At the r²SCAN level, an O vacancy with added H and OH near the interface of amorphous SiO2 on amorphous InGaZnO4 (model 2) (1.7 Å into the amorphous SiO2 from interface 1) (remark: one site in one model; includes a wider rearrangement of the stack; a lower structure may be missing; not checked against measurements) shows a passivation reaction energy (negative if exothermic) exchanging atoms with H2 molecules and O2 molecules, Fermi level at mid-gap of amorphous InGaZnO4 of -4.16 eV and a passivation reaction energy (negative if exothermic) from H2O (Fermi level at mid-gap of amorphous InGaZnO4) of -1.67 eV.